- substitutional Cu on Al sites at the NiAl(110)/TaN(0001) interface (WC-type TaN, Ta-terminated), optimal segregation site, A = 1.51 nm² per solute, coincidence lattice of 13:20 surface meshes, azimuthal rotation 16.1°, TaN strained by 1.5% and -0.6%: r2SCAN (remark: an idealized interface, with no sites tried inside the TaN) nearest Al neighbour distance from the Cu solute 2.43 Å, nearest Ni neighbour distance from the Cu solute 2.44 Å, nearest Ta neighbour distance from the Cu solute 2.57 Å, Bader charge on the Cu solute atom -0.46 e, Hirshfeld magnetic moment of the Cu solute 0.00 μ_B, Voronoi atomic volume of segregated Cu 13.1 Å^3